Simulation summary

compound	space group	case	theory	remark	result
CuPt-ordered In2PAs	R3m	-2% biaxial strain in the (0001) plane	MACE-MPA-0 (machine-learned potential)	-	cell volume per atom 27.4 Å³/atom
Al2SeS	-	atomically thin sheet, ε_biax = -0.75% in plane	hybrid DFT (HSE06)	-	theoretical energy gap 2.86 eV
SbGa2AlN4	Pm	-	DFT-LDA	doubtful: it includes the strain energy of another functional's geometry	formation energy -0.51 eV per atom
Ga3P2As	Cc	-	DFT (PBEsol)	-	relative energy E_rel (reference: Imm2 ordering) -0.513 meV/atom
Ta3Nb2Ru5	P4/mmm	-	PET-MAD-S 1.6 (machine-learned potential)	doubtful: it relaxed to a cell whose proportions differ from the given one's by over 8%	G_H 35.08 GPa; Young's modulus (Voigt–Reuss–Hill average) 99.49 GPa; elastic tensor component C11 233.2 GPa; elastic tensor component C12 198.6 GPa; elastic tensor component C13 193.5 GPa; elastic tensor component C33 203.8 GPa
AlYO3	P3m1	-	vdW-DF-cx	without LO-TO splitting	highest phonon wavenumber at q = 0 (without LO–TO splitting) 698 cm^-1
Ta2PdSe6	-	atomically thin sheet	DFT (PBEsol)	-	theoretical energy gap 0.00 eV
titanium orthosilicate	Cmmm	(010) plane strained biaxially by -2.25%	GW (G0W0 from PBE)	-	theoretical lowest direct band-gap energy E_dir 2.839 eV
ScAlN2	R-3m	-	DFT-LDA	doubtful: it includes the strain energy of another functional's geometry	formation energy -2.13 eV per atom
Ag2AuSn	P3m1	-	DFT (PBEsol)	doubtful	near-Fermi-level density of states (DOS, window half-width ≈ 0.2 eV) 0.303 states/eV per atom; average Fermi velocity 11.09 10⁵ m/s
Li2VNbSe6	P4/m	-	PET-OMat-S (machine-learned potential)	-	G_H 7.99 GPa; Young's modulus (Voigt–Reuss–Hill average) 22.90 GPa; elastic tensor component C11 65.30 GPa; elastic tensor component C12 43.01 GPa; elastic tensor component C13 48.66 GPa; elastic tensor component C33 120.5 GPa
Cs2YAgF6	Fm-3m	(110) plane strained biaxially by +3%	AM05	-	effective mass of electrons 0.58 m_e
FePt4Co3	P-4m2	(001) plane strained biaxially by +1.5%	DFT (PBEsol)	-	cell volume per atom 13.2 Å³/atom
BiSbTe3	P21/m	+1% biaxial strain in the (001) plane	HSE03	-	theoretical energy gap 0.30 eV
VGe2Sb	P3m1	P = 4 GPa	optB88-vdW	-	theoretical energy gap 0.00 eV
MnFeNiO4	Imma	under uniaxial strain of +0.8% in the [100] direction	MACE-MPA-0 (machine-learned potential)	-	strain energy E_s 0.358 meV/atom; longitudinal stress in uniaxial tension (+) or compression (−) 1.299 GPa